Within HSE06 (relaxed in HSE06) + transition-state theory with r2SCAN prefactors, an O vacancy in amorphous In-Ga-Zn oxide (In:Ga:Zn = 2:1:1) (mean over samples) (remark: a learned potential made the glass; not checked against measurements) is found to have a trap-limited defect diffusivity at 100 °C as log10(D in cm²/s), E_F at the CBM, trapping in charge state 0 of -19.1, a trap-limited defect diffusivity at 200 °C as log10(D in cm²/s), E_F at the CBM, trapping in charge state 0 of -15.4, a trap-limited defect diffusivity at 300 °C as log10(D in cm²/s), E_F at the CBM, trapping in charge state 0 of -12.9 and a trap-limited defect diffusivity at 400 °C as log10(D in cm²/s), E_F at the CBM, trapping in charge state 0 of -11.3.